First-principles data

Compound & Space group & Case & Method & Remark & Electron band mass [m_0] \\
\hline
CdZnSn2O6 & R3 & - & DFT (r2SCAN) & - & 0.21 \\
rhombohedral ordered PbZr$_{0.5}$Ti$_{0.5}$O$_3$ & R3m, No. 160 & biaxially strained by -1% in the (0001) plane & DFT (r2SCAN) & - & 1.32 \\
rhombohedral Al4C3 & R-3m & +0.8% biaxial strain in the (0001) plane & GLLB-SC & doubtful & 0.38 \\
orthorhombic ordered Ga$_{0.5}$Al$_{0.5}$N & Pmc2$_1$, No. 26 & - & DFT-LDA & - & 0.25 \\
monoclinic ordered Hf$_{0.5}$Zr$_{0.5}$GeO$_4$ & Pm, No. 6 & - & DFT (PBE) & - & 0.37 \\
CuGaSiO4 & Cc & - & DFT (PBEsol) & - & 1.25 \\
CdZnS2 & P3m1 & - & GLLB-SC & - & 0.18 \\
ordered Sn$_{0.5}$Ge$_{0.5}$Se$_2$ & - & freestanding sheet, ε$_{biax}$ = +2.4% in plane & DFT (PBEsol) & doubtful & 0.36 \\
orthorhombic Ga$_2$AlAs$_3$ & Imm2, No. 44 & - & DFT (PBEsol) & - & 0.06 \\
Si2GeO6 & C222 & +2% biaxial strain in the (100) plane, other dimensions held & DFT (PBEsol) & - & 0.53 \\
β-Hg2MoO4 & P21/c & +2.4% uniaxial strain along [001], other dimensions held & DFT-LDA & doubtful & 1.03 \\
Cs2SnCdI6 & P4/m & +1.5% biaxial strain in the (100) plane & DFT (PBE) & doubtful & 0.37 \\
O3-NaRhO$_2$ & - & biaxially strained by +3% in the (0001) plane & DFT (PBEsol) & - & 0.95 \\
MgGeAs2 & I-42d & - & PBE+D3(BJ) & - & 0.06 \\
LiYO2 & I41/amd & on the lattice of LiInO2 & DFT (PBEsol) & - & 0.77 \\
rhombohedral ordered LiNb$_{0.5}$Ta$_{0.5}$O$_3$ & R3, No. 146 & - & DFT-LDA & doubtful & 3.27 \\
monoclinic Mg$_5$ZnO$_6$ & C2/m, No. 12 & +2.4% biaxial strain parallel to (001), zero out-of-plane strain & PBE+D3 & - & 0.31 \\
monoclinic GeSi$_2$N$_4$ & P2$_1$/m, No. 11 & biaxially strained by +2% in the (001) plane & DFT-LDA & - & 0.47 \\
trigonal ordered Sc$_{0.5}$Ga$_{0.5}$N & P3m1, No. 156 & - & DFT (PBE) & - & 0.21 \\
cubic BN & F$\bar{4}$3m, No. 216 & P = 3 GPa & DFT (r2SCAN) & - & 0.38 \\
monoclinic ordered Ge$_{1.5}$Si$_{1.5}$N$_4$ & Pm, No. 6 & ε_[001] = -3%, uniaxial & DFT (PBEsol) & - & 0.37 \\
orthorhombic ordered Mo$_{0.25}$W$_{0.75}$S$_2$ & Imm2, No. 44 & biaxially strained by +1.6% in the (001) plane & optB88-vdW & doubtful & 0.61 \\
tetragonal Cd$_2$ZnTe$_3$ & I$\bar{4}$m2, No. 119 & ε_[001] = -2%, uniaxial & DFT (PBEsol) & - & 0.06 \\
B-Ta$_2$O$_5$ & C2/c, No. 15 & - & DFT (PBEsol) & - & 1.80 \\
La$_2$Ti$_2$O$_7$ pyrochlore & - & - & DFT (PBE) & - & 0.88 \\
monoclinic ordered Sc$_{0.875}$In$_{0.125}$N & C2/m, No. 12 & biaxially strained by +0.5% in the (010) plane & DFT (PBE) & doubtful & 0.28 \\
CdZnSSe & P3m1 & +1.5% biaxial strain in the (0001) plane & TASK & - & 0.20 \\
hexagonal LiNbO$_2$ & P6$_3$/mmc, No. 194 & P = 4.5 GPa & DFT (PBE) & - & 1.70 \\
monoclinic ZrSnO$_4$ & C2, No. 5 & fixed GeSnO$_4$ cell & DFT (PBEsol) & - & 0.70 \\
monoclinic ordered ZnGa$_{0.5}$Al$_{1.5}$O$_4$ & Cm, No. 8 & biaxially strained by -1.5% in the (001) plane & PBEsol+D3(BJ) & - & 0.29 \\
orthorhombic ordered Ba$_{0.5}$Sr$_{0.5}$HfO$_3$ & Cmmm, No. 65 & - & DFT (PBE) & - & 0.50 \\
rhombohedral SrLa$_2$SnO$_6$ & R32, No. 155 & - & PW91 & - & 0.55 \\